We ran HSE on a pair made of Al-site Ca and Al-site Ge (Ca_Al–Ge_Al) in AlN (most stable configuration of each charge state) (remark: not checked against measurements) and found that its lowest eigenvalue of the elastic dipole tensor in charge state +1, with the Fermi level at the VBM (positive for lattice expansion) is 13.6 eV, its median eigenvalue of P_ij for q = +1 and E_F = E_v (positive = lattice expansion) is 15.2 eV and its elastic dipole tensor, max. principal value (q = +1, E_F at VBM, > 0 for expansion) is 20.3 eV.
When a bilayer of GaSe-type Ga2SSe (Se-Ga-Ga-S from the bottom) on PtSe2 in AbC CaaC stacking (stacking written from the bottom layer up, anion sites capitalized, lattice mismatch fully accommodated by strain) is calculated with optB86b-vdW (remark: not checked against measurements; sensitive to the choice of valence shells), the energy relative to AbC AbbA stacking is 76.59 meV per unit cell and the interlayer spacing d (between the facing atomic planes) is 3.766 Å.
We ran G0W0@ωB97X-D3(BJ)//ωB97X-D3(BJ) on gaseous Si(OMe)4 (name: tetramethoxysilane) and found that its vertical ionization energy from occupied level 1 (counted from the HOMO, degenerate levels as one) is 10.9 eV, its vertical ionization energy from occupied level 2 (counted from the HOMO, degenerate levels as one) is 11.1 eV, its vertical ionization energy from occupied level 3 (counted from the HOMO, degenerate levels as one) is 11.5 eV, its vertical ionization energy from occupied level 4 (counted from the HOMO, degenerate levels as one) is 11.8 eV, its vertical ionization energy from occupied level 5 (counted from the HOMO, degenerate levels as one) is 12.3 eV and its vertical ionization energy from occupied level 6 (counted from the HOMO, degenerate levels as one) is 12.4 eV.
When migration of the Be interstitial in TiSi (Pnma, no. 62) (b < c < a) is calculated with RPBE on r2SCAN geometries (remark: not checked against measurements), the migration barrier E_m (∥ [010]) is 2.06 eV, the 3D migration barrier is 2.46 eV and the transition-state solution energy of Be, highest saddle, vs. elemental bulk Be is 3.96 eV.
When HfS2 (P-3m1) with P on 2.08% of the S sites (6.2×10²⁰ cm⁻³) (bulk layered structure, periodically repeated neutral impurities, r2SCAN+rVV10 lattice of the pure host, spin-orbit coupling not included) is calculated with r2SCAN on r2SCAN+rVV10 geometries (remark: not checked against measurements), the shift upon doping of the lowest component of the split minority-spin CBM is 0.001 eV, the spectral weight of the lowest level of the split conduction band edge (minority spin) is 87 %, the shift of the second-lowest minority-spin CBM-derived level upon doping is 0.184 eV and the minority-spin spectral weight carried by the second-lowest level arising from the splitting of the conduction band minimum (CBM) is 8 %.
When the gas-phase protolysis Cu(hfac)(vtms) + N2H4 → Cu(NH2NH)(vtms) + Hhfac (Hhfac: hexafluoroacetylacetone (enol), hfac: hexafluoroacetylacetonate, vtms: vinyltrimethylsilane, SiC5H12) is calculated with collision-limit rate theory on r2SCAN-D4//ωB97X-D3(BJ) (remark: the same calculation in ωB97M-V missed its lab check on rates; no saddle was found, and the real rate may be far lower), the upper bound on log10(k_∞/cm³ molecule⁻¹ s⁻¹) at 100 °C is -30.1, the upper bound on log10(k_∞/cm³ molecule⁻¹ s⁻¹) at 200 °C is -25.3, the upper bound on log10(k_∞/cm³ molecule⁻¹ s⁻¹) at 300 °C is -22.2 and the upper bound on log10(k_∞/cm³ molecule⁻¹ s⁻¹) at 400 °C is -20.0.
We ran r²SCAN on Si3Ge:Be (P-4m2, [Be] = 7.5×10²⁰ cm⁻³, 2.08% of Si sites) (ordered alloy, charge-neutral dopants repeated periodically, Si_2Ge_2-coordinated site, cell at the pristine-host r2SCAN lattice, site symmetry mm2 (C2v), spin-orbit omitted) (remark: the same calculation in HSE06 missed its lab check; another form is close in energy, and other methods may prefer it) and found that its calculated band gap change of the undoped host at the same hole concentration in a jellium background is 0.031 eV, its m*_opt (undoped host + jellium, same hole concentration) is 0.376 m0 and its unscreened ħω_p (undoped host, same hole concentration in jellium) is 2.35 eV.
When 2H-phase WSe2 (P63/mmc) with 4.17% Hf-for-W substitution (dopant concentration 6.7×10²⁰ cm⁻³) (bulk layered structure, periodically repeated neutral impurities, r2SCAN+rVV10 lattice of the pure host, spin-orbit coupling not included) is calculated with HSE06 on r2SCAN+rVV10 geometries (remark: not checked against measurements; its carriers are neither clearly free nor bound), the ΔE_C on doping (host-core aligned) is 0.053 eV, the remaining spectral weight at the bottom of the conduction band is 96 % and the Hf contribution to the conduction band minimum is 0.4 %.
When Al(CH3)2* on Al-terminated θ-CuAl2(001) with 2.2 dmap/nm² (1.83 nm² cell, dmap: 1-dimethylamino-2-propoxide) is calculated with RPBE//rev-vdW-DF2 (remark: the same calculation in rev-vdW-DF2 missed its lab check on clean surfaces; the surface itself rearranges), the formation energy w.r.t. Al(s) + CH4(g) + H2(g) is 2.10 eV.
We ran r²SCAN on an O atom (bonded to 3 In and 1 Zn at 1.96 to 2.42 Å) in a-InZnO (In:Zn = 2:1) (non-defective cell, melt-quench realization 8) (remark: such values missed their lab check; a learned potential made the glass; the sign means little, as η is near 1) and found that its ¹⁷O quadrupole coupling C_Q (eQV_zz/h) is -2.52 MHz and its EFG tensor asymmetry is 0.93.
We ran harmonic transition-state theory on optB88-vdW//rev-vdW-DF2 on HCHO(ads) → CH2(ads) + O(ads) on Ir(111) at a CH2CHCH2 precoverage of 2.9 nm⁻² (A = 1.03 nm²) (remark: the same calculation in rev-vdW-DF2 missed its lab check on clean surfaces' barriers) and found that its log10(k_f/s⁻¹) at 200 °C is 2.7, its log10(k_f/s⁻¹) at 300 °C is 4.5, its log10(k_f/s⁻¹) at 400 °C is 5.8 and its log₁₀(k_−1/s⁻¹), reverse step, per site with θ = 1 for each reacting adsorbate, T = 300 °C is 1.9.
When polar o-ZrO2 co-doped on the cation sublattice with Y (6.25%) and W (3.12%) (fully relaxed, single Zr29Y2WO64 SQS) is calculated with LDA (remark: not checked against measurements), the mean optical dielectric constant is 5.51.